First-principles data

## bare monoclinic HfO2(001), ordered monolayer of the amine C12H27N (R-NH2 → RNH2*, R = dodecyl)
rev-vdW-DF2 results
remark: not checked against measurements; a small difference, which magnifies errors; at one density or more, includes a rearrangement of the surface
incremental reaction energy per added molecule (2.53 → 3.79 nm⁻², negative if exothermic): -2.3 eV

## bare (111)-oriented Cu2O surface, ordered monolayer of the sulfonic acid C8H18O3S (R-SO3H → RSO3* + H*, R = octyl, H* on a surface anion)
optB88-vdW on rev-vdW-DF2 geometries results
remark: not checked against measurements; a non-stoichiometric surface may be more stable; a small difference, which magnifies errors; at one density or more, not every molecule is bonded to the surface; at one density or more, protons moved, so the layer isn't quite the equation's product; at one density or more, includes a rearrangement of the surface
incremental reaction energy per added molecule (3.23 → 4.84 nm⁻², negative if exothermic): -1.6 eV

## clean (100)-oriented TiN surface, inhibitor layer of ethanol (bound by EtOH → C2H5O* + ½ H2), supercell area of 1.78 nm²
RPBE//r2SCAN+rVV10 results
remark: r2SCAN+rVV10 missed its lab check on layers' densities and losses
coverage-dependent reaction energy per added molecule (0 to 0.6 molecules per nm²): -0.57 eV
coverage-dependent reaction energy per added molecule (0.6 to 1.1 molecules per nm²): -0.56 eV
coverage-dependent reaction energy per added molecule (1.1 to 2.2 molecules per nm²): -0.57 eV
coverage-dependent reaction energy per added molecule (3.9 to 4.5 molecules per nm²): -0.62 eV
coverage-dependent reaction energy per added molecule (4.5 to 5.6 molecules per nm²): -0.57 eV
coverage-dependent reaction energy per added molecule (5.6 to 6.2 molecules per nm²): 0.08 eV

## clean Cu(111), ordered monolayer of the phosphonic acid C6H7O3P (R-PO(OH)2 → RPO3* + H2, R = phenyl)
optB88-vdW on rev-vdW-DF2 geometries results
remark: not checked against measurements; a small difference, which magnifies errors; at one density or more, includes a rearrangement of the surface; at one density or more, without spin, though the layer may be magnetic
incremental reaction energy per added molecule (4.55 → 5.21 nm⁻², negative if exothermic): 5.4 eV

## bare amorphous Al2O3, inhibitor layer of aniline (bound by aniline → C6H6N* + H*), 1.11 nm² cell
ωB97M-V//r2SCAN+rVV10 results
remark: r2SCAN+rVV10 missed its lab check on layers' densities and losses; one patch of a glass that a learned potential made
coverage-dependent reaction energy per added molecule (0 to 0.9 molecules per nm²): -2.02 eV
coverage-dependent reaction energy per added molecule (0.9 to 1.8 molecules per nm²): -1.38 eV
coverage-dependent reaction energy per added molecule (1.8 to 2.7 molecules per nm²): -1.28 eV
coverage-dependent reaction energy per added molecule (2.7 to 3.6 molecules per nm²): -0.95 eV

## clean Ru(0001), inhibitor layer of ethanol (bound by EtOH → C2H5O* + ½ H2), supercell area of 1.57 nm²
r2SCAN+rVV10 results
remark: this method missed its lab check on layers' densities and losses
coverage-dependent reaction energy per added molecule (0 to 0.6 molecules per nm²): -1.15 eV
coverage-dependent reaction energy per added molecule (0.6 to 1.3 molecules per nm²): -1.04 eV
coverage-dependent reaction energy per added molecule (1.3 to 1.9 molecules per nm²): -1.03 eV
coverage-dependent reaction energy per added molecule (1.9 to 2.5 molecules per nm²): -1.01 eV
coverage-dependent reaction energy per added molecule (2.5 to 3.8 molecules per nm²): -0.93 eV
coverage-dependent reaction energy per added molecule (3.8 to 4.4 molecules per nm²): -0.94 eV

## bare Ni(111), ordered monolayer of the thiol C2H6S (R-SH → RS* + ½ H2, R = ethyl)
r2SCAN+rVV10 on rev-vdW-DF2 geometries results
remark: not checked against measurements; a small difference, which magnifies errors
incremental reaction energy per added molecule (3.85 → 4.81 nm⁻², negative if exothermic): -2.0 eV
incremental reaction energy per added molecule (4.81 → 5.50 nm⁻², negative if exothermic): -1.7 eV

## (0001)-oriented β-Si3N4 functionalized with OH (6.0 nm⁻²) and NH (6.0 nm⁻²), ordered monolayer of the silanetriol C2H8O3Si (O-H* + R-Si(OH)3 → O-Si(OH)2R* + H2O, R = ethyl)
optB88-vdW on rev-vdW-DF2 geometries results
remark: not checked against measurements; the silanes aren't cross-linked; a small difference, which magnifies errors
incremental reaction energy per added molecule (2.00 → 4.00 nm⁻², negative if exothermic): -0.7 eV

## clean W(110), ordered monolayer of the carboxylic acid C3H6O2 (R-COOH → RCOO* + ½ H2, R = ethyl)
r2SCAN+rVV10 on rev-vdW-DF2 geometries results
remark: not checked against measurements; a small difference, which magnifies errors; at one density or more, a carboxylate has bent over, and binds through its carbon too
incremental reaction energy per added molecule (3.54 → 4.04 nm⁻², negative if exothermic): -2.2 eV

## a-SiO2 with an OH site density of 4.1 sites/nm², inhibitor layer of HCOOH (bound by HCOOH + OH* → CHO2* + H2O), supercell area of 1.45 nm²
HSE06-D3(BJ)//r2SCAN+rVV10 results
remark: r2SCAN+rVV10 missed its lab check on layers' densities and losses; one patch of a glass that a learned potential made; the full layer is unfavourable at 200 °C and 100 Pa; the slab has a lower form
coverage-dependent reaction energy per added molecule (3.4 to 4.1 molecules per nm²): 0.49 eV

## bare (10-10)-oriented AlN surface, ordered monolayer of the thiol C8H18S (R-SH → RS* + H*, R = octyl, H* on a surface anion)
r2SCAN+rVV10 on rev-vdW-DF2 geometries results
remark: not checked against measurements; a small difference, which magnifies errors
incremental reaction energy per added molecule (2.59 → 3.24 nm⁻², negative if exothermic): -3.9 eV
incremental reaction energy per added molecule (3.24 → 4.32 nm⁻², negative if exothermic): -3.4 eV

## OH-terminated wurtzite ZnO(0001) with a bridging hydroxyl density of 5.6 nm⁻², inhibitor layer of aniline (bound by aniline + OH* → C6H6N* + H2O), supercell area of 1.44 nm²
rev-vdW-DF2//r2SCAN+rVV10 results
remark: r2SCAN+rVV10 missed its lab check on layers' densities and losses; the full layer is unfavourable at 200 °C and 100 Pa
coverage-dependent reaction energy per added molecule (4.2 to 4.9 molecules per nm²): 0.55 eV
coverage-dependent reaction energy per added molecule (4.9 to 5.5 molecules per nm²): 1.49 eV